Simulation summary

According to PET-OMAD-S (machine-learned potential), Y<sub>2</sub>BiO<sub>2</sub> (space group I4/mmm, #139) has a volume of 20 Å³/atom. According to revTPSS, InScZnO<sub>4</sub> (space group R3m, #160) has a calculated smallest direct gap of 1.837 eV. According to HSE06+D3(BJ), C<sub>7</sub>H<sub>3</sub>ClN<sub>2</sub>O<sub>2</sub> (space group P-1, #2) (at 1.5 GPa) (remark: doubtful) has a hole mass (harmonic mean over directions) of 3.173 m_e. According to r²SCAN, RuH<sub>3</sub> (space group Pm-3m, #221) (at the lattice parameters of FeH<sub>3</sub>) (remark: doubtful) has an elastic Debye temperature of 896.7 K.